Simulation summary

r2SCAN predicts that ordered Hf0.5Zr1.5C (space group No. 164) has a crystal density of 7.69 g cm⁻³, an energy relative to the most stable decomposition products of 53 meV per atom, an atomisation energy per atom of 7.14 eV per atom and a N(EF) of 0.55 per eV per atom.
r²SCAN+U predicts that CaNiTeO6 (space group No. 149) has a crystal density of 4.89 g cm⁻³ and an energy relative to the most stable decomposition products of 8 meV per atom.